Computed values

Calculations on the reaction BH3(g) → BH2* + H* (dissociative adsorption) at the two atoms of one dimer (bare Si and bare Si) on clean Si(001)-(2×1) with a single substitutional Sb in the top layer, at the nearest equivalent site not directly bonded to the reaction site (2.36 nm² surface cell) with r2SCAN+rVV10 yield a product-state bond length of the newly formed B–Si bond of 1.94 angstrom and a product-state bond length of the newly formed H–Si bond of 1.50 angstrom. With r2SCAN+rVV10, we obtain for the reaction BH3(g) → BH2* + H* (dissociative adsorption) at the two atoms of one dimer (bare Si and bare Si) on clean Si0.25Ge0.75(001)-(2×1) strained to Si (−3.0%) (2.36 nm² surface cell) (remark: one random arrangement of the alloy) a product-state bond length of the newly formed B–Si bond of 1.94 angstrom and a product-state bond length of the newly formed H–Si bond of 1.50 angstrom.